With RPBE, we obtain for a 5-atom Ag cluster on Cu(100) (lowest form found, unreacted with the surface) (remark: the same calculation in r2SCAN+rVV10 missed its lab check; a larger cell may hold a lower, longer shape) an E_b/n relative to isolated adatoms (positive = attractive) of 0.12 eV, an E_(N−1) + E_1 − E_N (adsorbed clusters and isolated adatom) of 0.13 eV, a formation energy per atom relative to the bulk metal of 0.00 eV, an average binding energy per atom of the supported cluster, free-atom reference (positive = bound) of 2.02 eV and a fragmentation energy into adsorbed clusters of 3 and 2 atoms of 0.13 eV.